Crystal & Case & Functional & Remark & Dissociation energy at 0 K [eV] \\
\hline
vapor-phase Mo(CO)(NO) splitting into neutral Mo(CO) and NO fragments & - & CCSD(T)//ωB97X-D3(BJ) & not checked against measurements; some of this molecule's thresholds have a large triples correction; a ground state's spin is unsure; spin-contaminated & 3.05 \\
gas-phase dissociation InH3(py) → InH2(py) + H & py: pyridine & CCSD(T)//ωB97X-D3(BJ) & not checked against measurements & 3.15 \\
the gas-phase dissociation BH3(CO) → BH2(CO) + H & - & r2SCAN-D4//ωB97X-D3(BJ) & not checked against measurements & 3.16 \\
gas-phase dissociation Ga(EtCp)Me → Ga(EtCp) + CH3 & - & PBE0-D3(BJ)//ωB97X-D3(BJ) & not checked against measurements & 0.35 \\
gas-phase dissociation ZnH(OiPr) → Zn(OiPr) + H & - & PBE0-D3(BJ)//ωB97X-D3(BJ) & not checked against measurements & 3.29 \\
the gas-phase dissociation WCl3(OH) → WCl2(OH) + Cl & - & B2GP-PLYP-D3(BJ)//ωB97X-D3(BJ) & not checked against measurements & 3.83 \\
removal of one oxygen atom from an isolated Nb(O)H3 molecule to leave NbH3 & - & r2SCAN-D4//ωB97X-D3(BJ) & not checked against measurements; a structure keeps a stray imaginary mode & 8.04 \\
gas-phase dissociation NHSiMe3 → (CH3)2SiNH + CH3 & parent molecule: trimethylsilylaminyl radical & r2SCAN-D4//ωB97X-D3(BJ) & not checked against measurements & 1.76 \\